Formula & Space group & Functional & Result \\
\hline
Ta$_{14}$Pt & P4$_{2}$/mnm, tetragonal & DFT-r2SCAN & number of 5d electrons per tantalum atom in filled states 4.0; occupied Ta 5d band centre relative to E$_{F}$ -1.94 eV; number of 5d electrons per platinum atom in filled states 8.7; occupied Pt 5d band centre relative to E$_{F}$ -4.65 eV \\
Zr$_{2}$Ni$_{3}$ & Fdd2, orthorhombic & DFT-r2SCAN & color coordinate L* 81; CIELAB red-green coordinate a* 0.00; colour coordinate b* 4; chroma C* 4 \\
griceite (lithium fluoride) & - & DFT-r2SCAN & DOS effective mass m$_{d}$* of the conduction band 0.89 mₑ; electron effective density of states (Nc) at 300 K 2.1e+19 cm^-3; hole mass 3.5 mₑ; valence band DOS mass 19 mₑ; valence-band effective DOS at 300 K 2.1e+21 cm^-3; energy separation between the two highest valence bands 0.00 eV \\
Mg$_{4}$CuZn$_{2}$ & R-3m, rhombohedral & DFT-r2SCAN & reflectivity (450 nm) 77 %; reflectivity (550 nm) 79 %; reflectivity (633 nm) 73 %; reflectivity (650 nm) 71 % \\
BaCa$_{2}$Pt$_{2}$ & I4/mmm, tetragonal & DFT-r2SCAN & number of 5p electrons per barium atom in filled states 6.0; occupied Ba 5p band centre relative to E$_{F}$ -14.14 eV; number of 5d electrons per platinum atom in filled states 9.5; occupied Pt 5d band centre relative to E$_{F}$ -2.88 eV \\
ordered Ca$_{3}$BiAs$_{0.5}$P$_{0.5}$ & P2$_{1}$/c, monoclinic & r²SCAN+rVV10 & number of 4p electrons per arsenic atom in filled states 5.0; normalized first moment of the occupied As 4p projected density of states about the VBM -1.43 eV; number of 3p electrons per phosphorus atom in filled states 5.0; normalized first moment of the occupied P 3p projected density of states about the VBM -1.58 eV \\
SrAg$_{2}$Al & P6$_{3}$/mmc, hexagonal & DFT-r2SCAN & optical dielectric constant (real part, 633 nm) -5.8; dielectric loss factor ε″ at 633 nm wavelength 7.8 \\
Zr$_{3}$MnFe$_{8}$ & R3m, rhombohedral & DFT-r2SCAN & volume per atom 14.3 Å³/atom \\
LaAc$_{2}$NpO$_{8}$ & P2/m, monoclinic & DFT-r2SCAN & electron effective mass m$_{e}$* along the a direction 1.6 mₑ \\
Li$_{3}$ScTi$_{2}$Se$_{6}$ & C2/m, monoclinic & DFT-r2SCAN & calculated total gap width in the non-metallic spin channel 1.20 eV \\
CaLaNi$_{6}$Pd$_{2}$B$_{2}$ & P6/mmm, hexagonal & DFT-r2SCAN & optical dielectric constant (real part, 633 nm) 0.10; dielectric loss factor ε″ at 633 nm wavelength 21 \\
SrNi$_{2}$In & R-3m, rhombohedral & DFT-r2SCAN & average QTAIM charge of Sr 1.35 e; average QTAIM charge of Ni -0.60 e; average QTAIM charge of In -0.14 e \\